Computed values

formula & symmetry & system & functional & ΔV/V0 [%] \\
\hline
TiRhAg2 & I4/mmm & at 1.5 GPa & DFT (r2SCAN) & -0.923 \\
AlGaPSb & P-4m2 & 6 GPa & DFT (r2SCAN) & -7.181 \\
lithium cadmium gallium telluride (LiCd2GaTe4) & I-42m & 1.5 GPa & DFT (r2SCAN) & -3.937 \\
cyclohexaselenium (Se) & - & 8 GPa & HSE06+D3 & -28.44 \\
GaB2P3 & P3m1 & at 4 GPa & DFT (r2SCAN) & -2.918 \\
ordered Si0.5Ge0.1Sn0.4 & I-4m2 & 2 GPa & hybrid DFT (HSE06) & -2.728 \\
wurtzite AlP & P6_3mc & 6 GPa & DFT (r2SCAN) & -5.689 \\
Ni2B & I4/mcm & at 1.5 GPa & DFT (r2SCAN) & -0.535 \\